1. InGaZnO4:Ti (R3m, 11.1% substitution on the Zn site, [Ti] = 1.4×10²¹ cm⁻³), layered Ga/Zn ordering, periodically repeated neutral impurities, r2SCAN lattice of the pure host crystal, spin-orbit coupling not included: r²SCAN (remark: not checked against measurements; dopant states pin the Fermi level, so the carrier count is an estimate) mean energy of the third-lowest majority-spin Ti d level in the conduction band (above the valence band edge) 5.02 eV, bottom of the third-lowest majority-spin Ti d level in the conduction band (above the valence band edge) 4.91 eV, top of the third-lowest majority-spin Ti d level in the conduction band (above the valence band edge) 5.13 eV, filling of the third-lowest majority-spin Ti d level in the conduction band 0.0 %, share on Ti of the third-lowest majority-spin Ti d level in the conduction band 63 %